Calculated properties

When Pt1 Te5 in C2/m is calculated with r²SCAN+rVV10, the hyperbolic bandwidth is 0.00 eV and the mean imaginary part of the interband dielectric function from 800 to 2500 nm is 80.

We ran DFT-r2SCAN on La2NiAu in Pmc21 and found that its hyperbolic bandwidth is 0.00 eV and its mean imaginary part of the interband dielectric function from 800 to 2500 nm is 40.

When Ca3 Cu2 Pd3 in Cmcm is calculated with DFT-r2SCAN, the hyperbolic bandwidth is 0.00 eV and the mean imaginary part of the interband dielectric function from 800 to 2500 nm is 29.

When Ag5 Te3 in I4/mcm is calculated with r²SCAN+rVV10, the hyperbolic bandwidth is 0.33 eV and the mean imaginary part of the interband dielectric function from 800 to 2500 nm is 2.1.

When Ag5 Al6 Y3 in Immm is calculated with DFT-r2SCAN, the hyperbolic bandwidth is 0.00 eV and the mean imaginary part of the interband dielectric function from 800 to 2500 nm is 40.

When Mo1 Ta3 in Immm is calculated with DFT-r2SCAN, the hyperbolic bandwidth is 0.00 eV and the mean imaginary part of the interband dielectric function from 800 to 2500 nm is 37.

When Hg1 O2 Pt1 in R$\bar{3}$m is calculated with DFT-r2SCAN, the hyperbolic bandwidth is 0.00 eV and the mean imaginary part of the interband dielectric function from 800 to 2500 nm is 28.

We ran DFT-r2SCAN on Ga7 In1 Sn2 in Cmmm and found that its hyperbolic bandwidth is 0.00 eV and its mean imaginary part of the interband dielectric function from 800 to 2500 nm is 93.

We ran DFT-r2SCAN on Ba2 Ga3 Mg1 Pd4 in P$\bar{4}$m2 and found that its hyperbolic bandwidth is 0.00 eV and its mean imaginary part of the interband dielectric function from 800 to 2500 nm is 35.

We ran DFT-r2SCAN on Co3 Cu1 in R$\bar{3}$m and found that its hyperbolic bandwidth is 0.00 eV and its mean imaginary part of the interband dielectric function from 800 to 2500 nm is 32.

When Al1 Rh3 Sc2 in P4/mmm is calculated with DFT-r2SCAN, the hyperbolic bandwidth is 0.00 eV and the mean imaginary part of the interband dielectric function from 800 to 2500 nm is 44.

We ran DFT-r2SCAN on MgWB4 in Immm and found that its hyperbolic bandwidth is 0.00 eV and its mean imaginary part of the interband dielectric function from 800 to 2500 nm is 35.

We ran DFT-r2SCAN on Ag1 Mn1 S4 Zn2 in I$\bar{4}$2m and found that its hyperbolic bandwidth is 0.00 eV and its mean imaginary part of the interband dielectric function from 800 to 2500 nm is 5.7.

When Au4 Ir3 La8 Pd1 in R$\bar{3}$m is calculated with DFT-r2SCAN, the hyperbolic bandwidth is 0.00 eV and the mean imaginary part of the interband dielectric function from 800 to 2500 nm is 26.

We ran DFT-r2SCAN on Y6Zn2In in Immm and found that its hyperbolic bandwidth is 0.00 eV and its mean imaginary part of the interband dielectric function from 800 to 2500 nm is 38.

We ran DFT-r2SCAN on Au1 Ni2 Sn4 in R$\bar{3}$m and found that its hyperbolic bandwidth is 0.00 eV and its mean imaginary part of the interband dielectric function from 800 to 2500 nm is 33.

We ran DFT-r2SCAN on CaPt2GeSi in P4/nmm and found that its hyperbolic bandwidth is 0.00 eV and its mean imaginary part of the interband dielectric function from 800 to 2500 nm is 40.

We ran DFT-r2SCAN on Mo1 Ru1 Zr2 in P4/mmm and found that its hyperbolic bandwidth is 0.00 eV and its mean imaginary part of the interband dielectric function from 800 to 2500 nm is 31.

When Ag3 Al2 Ca2 in C2/m is calculated with DFT-r2SCAN, the hyperbolic bandwidth is 0.00 eV and the mean imaginary part of the interband dielectric function from 800 to 2500 nm is 41.

When LaNiAuAl2 in P4/nmm is calculated with DFT-r2SCAN, the hyperbolic bandwidth is 0.00 eV and the mean imaginary part of the interband dielectric function from 800 to 2500 nm is 36.

When Al4 Ca1 Mg8 in I4/mmm is calculated with DFT-r2SCAN, the hyperbolic bandwidth is 0.00 eV and the mean imaginary part of the interband dielectric function from 800 to 2500 nm is 68.

We ran DFT-r2SCAN on La2 Si1 Zn5 in Cmcm and found that its hyperbolic bandwidth is 0.00 eV and its mean imaginary part of the interband dielectric function from 800 to 2500 nm is 34.

We ran DFT-r2SCAN on Mo5 Ta1 V6 in Cmmm and found that its hyperbolic bandwidth is 0.00 eV and its mean imaginary part of the interband dielectric function from 800 to 2500 nm is 35.

When In1 Pd2 Sc6 in Immm is calculated with DFT-r2SCAN, the hyperbolic bandwidth is 0.00 eV and the mean imaginary part of the interband dielectric function from 800 to 2500 nm is 40.

We ran DFT-r2SCAN on Ca2MgPt4Si3 in P-4m2 and found that its hyperbolic bandwidth is 0.00 eV and its mean imaginary part of the interband dielectric function from 800 to 2500 nm is 40.

We ran DFT-r2SCAN on Ca1 Ni4 Zn8 in I4/mmm and found that its hyperbolic bandwidth is 0.00 eV and its mean imaginary part of the interband dielectric function from 800 to 2500 nm is 24.

When Ta6RhPt5 in Immm is calculated with DFT-r2SCAN, the hyperbolic bandwidth is 0.00 eV and the mean imaginary part of the interband dielectric function from 800 to 2500 nm is 22.

When Pd6 Sn1 Te2 in I4mm is calculated with DFT-r2SCAN, the hyperbolic bandwidth is 0.00 eV and the mean imaginary part of the interband dielectric function from 800 to 2500 nm is 46.

We ran r²SCAN+rVV10 on La6SbAs2Se3 in C2/m and found that its hyperbolic bandwidth is 0.00 eV and its mean imaginary part of the interband dielectric function from 800 to 2500 nm is 1.5.

When Cu4 Ga3 Ge1 Sr2 in P$\bar{4}$m2 is calculated with DFT-r2SCAN, the hyperbolic bandwidth is 0.00 eV and the mean imaginary part of the interband dielectric function from 800 to 2500 nm is 43.

When Sr5AuZn2 in I4/mcm is calculated with DFT-r2SCAN, the hyperbolic bandwidth is 0.00 eV and the mean imaginary part of the interband dielectric function from 800 to 2500 nm is 35.

We ran r²SCAN+rVV10 on Ca1 La2 N1 in R$\bar{3}$m and found that its hyperbolic bandwidth is 0.00 eV and its mean imaginary part of the interband dielectric function from 800 to 2500 nm is 29.